wurtzite AlN, substitutional Ge on the Al site paired with substitutional Mg on the Al site, most stable configuration of each charge state; HSEsol (remark: the pair may not be bound; not checked against measurements); lowest principal value of the elastic dipole (positive if it expands the crystal) (charge -2, Fermi level at the valence band top): 12.3 eV; middle principal value of the elastic dipole (positive if it expands the crystal) (charge -2, Fermi level at the valence band top): 22.3 eV; highest principal value of the elastic dipole (positive if it expands the crystal) (charge -2, Fermi level at the valence band top): 22.9 eV
rutile GeO2 (P42/mnm), As on Ge's site next to As on Ge's site, in its lowest form at each charge; HSE (remark: not checked against measurements); lowest principal value of the elastic dipole (positive if it expands the crystal) (charge 0): 9.6 eV; middle principal value of the elastic dipole (positive if it expands the crystal) (charge 0): 15.4 eV; highest principal value of the elastic dipole (positive if it expands the crystal) (charge 0): 21.3 eV
sapphire (Al<sub>2</sub>O<sub>3</sub>), substitutional Zn on the Al site paired with a H interstitial, most stable configuration of each charge state; HSEsol (remark: the supercell may bias an open shell's anisotropy; not checked against measurements); lowest principal value of the elastic dipole (positive if it expands the crystal) (charge +1, Fermi level at the valence band top): 8.4 eV; middle principal value of the elastic dipole (positive if it expands the crystal) (charge +1, Fermi level at the valence band top): 14.1 eV; highest principal value of the elastic dipole (positive if it expands the crystal) (charge +1, Fermi level at the valence band top): 17.8 eV
4H-SiC (P6<sub>3</sub>mc, #186), substitutional Ti on the Si site paired with a F interstitial, most stable configuration of each charge state; r²SCAN (remark: not checked against measurements); lowest principal value of the elastic dipole (positive if it expands the crystal) (charge +1, Fermi level at the valence band top): 19.0 eV; middle principal value of the elastic dipole (positive if it expands the crystal) (charge +1, Fermi level at the valence band top): 19.0 eV; highest principal value of the elastic dipole (positive if it expands the crystal) (charge +1, Fermi level at the valence band top): 27.2 eV
HfO<sub>2</sub> (Pca2<sub>1</sub>, #29), substitutional Sc on the Hf site paired with substitutional Sr on the Hf site, most stable configuration of each charge state; DD-r2SCAN (remark: the pair may not be bound; not checked against measurements); lowest principal value of the elastic dipole (positive if it expands the crystal) (charge -3, Fermi level at the valence band top): 16.8 eV; middle principal value of the elastic dipole (positive if it expands the crystal) (charge -3, Fermi level at the valence band top): 25.7 eV; highest principal value of the elastic dipole (positive if it expands the crystal) (charge -3, Fermi level at the valence band top): 32.1 eV
cubic diamond (C), Al substitutional paired with interstitial C, most stable configuration of each charge state; HSE (remark: the spin is unsure); lowest principal value of the elastic dipole (positive if it expands the crystal) (charge -1, Fermi level at the valence band top): 40.3 eV; middle principal value of the elastic dipole (positive if it expands the crystal) (charge -1, Fermi level at the valence band top): 46.6 eV; highest principal value of the elastic dipole (positive if it expands the crystal) (charge -1, Fermi level at the valence band top): 92.8 eV
cubic BAs (F-43m), As on B's site next to As on B's site, in its lowest form at each charge; DD-r2SCAN (remark: not checked against measurements); lowest principal value of the elastic dipole (positive if it expands the crystal) (charge 0): 21.3 eV; middle principal value of the elastic dipole (positive if it expands the crystal) (charge 0): 31.5 eV; highest principal value of the elastic dipole (positive if it expands the crystal) (charge 0): 38.8 eV
c-Si, S substitutional paired with a S substitutional, most stable configuration of each charge state; DD-r2SCAN; lowest principal value of the elastic dipole (positive if it expands the crystal) (charge +1, Fermi level at the valence band top): -4.6 eV; middle principal value of the elastic dipole (positive if it expands the crystal) (charge +1, Fermi level at the valence band top): -4.6 eV; highest principal value of the elastic dipole (positive if it expands the crystal) (charge +1, Fermi level at the valence band top): 8.9 eV
hexagonal La<sub>2</sub>O<sub>3</sub> (P-3m1, #164), substitutional Y on the La site paired with interstitial O, most stable configuration of each charge state; r²SCAN (remark: not checked against measurements); lowest principal value of the elastic dipole (positive if it expands the crystal) (charge +2, Fermi level at the valence band top): 9.7 eV; middle principal value of the elastic dipole (positive if it expands the crystal) (charge +2, Fermi level at the valence band top): 11.9 eV; highest principal value of the elastic dipole (positive if it expands the crystal) (charge +2, Fermi level at the valence band top): 12.5 eV
BN (F-43m), Fe on B's site next to a vacancy of B, in the lowest form on its migration path; HSE (remark: not checked against measurements); lowest principal value of the elastic dipole (positive if it expands the crystal) (charge -3, Fermi level at the valence band top): 14.7 eV; middle principal value of the elastic dipole (positive if it expands the crystal) (charge -3, Fermi level at the valence band top): 28.8 eV; highest principal value of the elastic dipole (positive if it expands the crystal) (charge -3, Fermi level at the valence band top): 34.3 eV
beta-Si<sub>3</sub>N<sub>4</sub>, substitutional Al on the Si site paired with substitutional C on the Si site, most stable configuration of each charge state; HSE (remark: the supercell may bias an open shell's anisotropy; not checked against measurements); lowest principal value of the elastic dipole (positive if it expands the crystal) (charge 0): -12.1 eV; middle principal value of the elastic dipole (positive if it expands the crystal) (charge 0): -2.8 eV; highest principal value of the elastic dipole (positive if it expands the crystal) (charge 0): 12.5 eV
hexagonal GaN, substitutional Mn on the Ga site paired with substitutional Zn on the Ga site, most stable configuration of each charge state; HSE (remark: not checked against measurements); lowest principal value of the elastic dipole (positive if it expands the crystal) (charge +1, Fermi level at the valence band top): -1.6 eV; middle principal value of the elastic dipole (positive if it expands the crystal) (charge +1, Fermi level at the valence band top): 1.2 eV; highest principal value of the elastic dipole (positive if it expands the crystal) (charge +1, Fermi level at the valence band top): 1.4 eV